Calculated properties

Within r2SCAN meta-GGA, Al incorporated on the Zr sublattice in monoclinic ZrO2 [P21/c] (charge -1, C1 symmetry) is found to have an interatomic distance d_Al–O from the defect Al, averaged over 2 adjacent O atoms of 1.899 Å and a net integrated spin magnetization of 0 μB.